crystal & symmetry & case & method & remark & result \\
\hline
MgO & Fm-3m & Mg primary knock-on atom (PKA), single 35.7 eV recoil event in a 184-atom cell at 0 K, 6-fold O coordination, launched ~3° from [110] and 43° from the vector to a bonded neighbour, initial line of flight passing 0.1 Å from the Mg atom 3.0 Å ahead & r2SCAN molecular dynamics & - & recoil atom displacement after 34.86 fs 2.04 Å; recoil atom displacement after 52.02 fs 1.87 Å \\
HfO2 & - & recoiling O atom, monoclinic baddeleyite structure, axes a < b < c, β = 99°, bonded to 4 Hf, 192-atom cell at 0 K, kicked about 3° off [001], 50° from pointing at a bonded neighbour, on a line that passes 0.2 Å from the O atom 2.6 Å ahead, one trajectory after a recoil of 20.6 eV & r2SCAN molecular dynamics & may be off, as a trajectory didn't conserve energy well & recoil atom displacement after 314.03 fs 2.46 Å; recoil atom displacement after 467.78 fs 2.65 Å; recoil atom displacement after 704.02 fs 2.34 Å \\
Si & Fd-3m & recoiling Si atom, bonded to 4 Si, 144-atom cell at 0 K, kicked about 3° off [110], 37° from pointing at a bonded neighbour, on a line that passes 0.2 Å from the Si atom 3.8 Å ahead, one trajectory after a recoil of 14.3 eV & r2SCAN molecular dynamics & - & recoil atom displacement after 3.42 fs 0.34 Å; recoil atom displacement after 5.78 fs 0.56 Å; recoil atom displacement after 8.3 fs 0.78 Å; recoil atom displacement after 11.06 fs 1.00 Å; recoil atom displacement after 17.31 fs 1.41 Å; recoil atom displacement after 25.85 fs 1.92 Å \\
GeSi & F-43m & Ge primary knock-on atom (PKA), primary knock-on atom with 4 bonds to Si, given 17.2 eV of kinetic energy along [0.32 -0.48 1], 26° from head-on with a bonded neighbor, aimed 1.1 Å wide of the Si atom 2.2 Å ahead, one 144-atom simulation at 0 K & r2SCAN molecular dynamics & - & recoil atom displacement after 668.33 fs 0.15 Å; recoil atom displacement after 996.23 fs 0.26 Å \\
Al2O3 & - & Al primary knock-on atom (PKA), corundum lattice, primary knock-on atom with 6 bonds to O, 190-atom simulation cell at 0 K, initial velocity along [1 -0.1 -0.9 0.02], 42° off the direction of a bond partner, impact parameter 0.5 Å for the Al atom 2.8 Å ahead, one run at a recoil energy of 88.7 eV & r2SCAN molecular dynamics & - & recoil atom displacement after 406.73 fs 0.15 Å \\
AlN & P63mc & N primary knock-on atom (PKA), wurtzite-type, 192-atom supercell at 0 K, one trajectory, recoil atom 4-fold coordinated by Al, launched with 20.6 eV along [-1 0.57 0.43 0.55], 33° from head-on with a bonding partner, Al atom 1.6 Å along the launch line and 1.0 Å off it & r2SCAN molecular dynamics & - & recoil atom displacement after 2.71 fs 0.45 Å; recoil atom displacement after 3.42 fs 0.56 Å; recoil atom displacement after 5.84 fs 0.88 Å; recoil atom displacement after 7.79 fs 1.08 Å; recoil atom displacement after 12.09 fs 1.44 Å; recoil atom displacement after 17.88 fs 1.83 Å \\
C & Fd-3m & C primary knock-on atom (PKA), primary knock-on atom with 4 bonds to C, given 27.1 eV of kinetic energy along [-0.04 -0.73 1], 35° from head-on with a bonded neighbor, aimed 0.4 Å wide of the C atom 2.5 Å ahead, one 184-atom simulation at 0 K & r2SCAN molecular dynamics & - & recoil atom displacement after 2.16 fs 0.44 Å; recoil atom displacement after 3.25 fs 0.63 Å; recoil atom displacement after 5.04 fs 0.89 Å; recoil atom displacement after 7.22 fs 1.15 Å; recoil atom displacement after 10.78 fs 1.45 Å; recoil atom displacement after 15.83 fs 1.65 Å \\
O2Si & - & O primary knock-on atom (PKA), α-quartz prototype, PKA CN = 2 (Si), N = 180 atoms, T = 0 K, v0 along [-0.78 1 -0.22 -0.16], 89° to a PKA→neighbor bond, impact parameter b = 0.8 Å for O 3.5 Å downrange, E_PKA = 13.1 eV, single run & r2SCAN molecular dynamics & - & recoil atom displacement after 2.68 fs 0.34 Å; recoil atom displacement after 4.48 fs 0.55 Å; recoil atom displacement after 6.29 fs 0.76 Å; recoil atom displacement after 8.17 fs 0.96 Å; recoil atom displacement after 12.3 fs 1.34 Å; recoil atom displacement after 18.78 fs 1.77 Å \\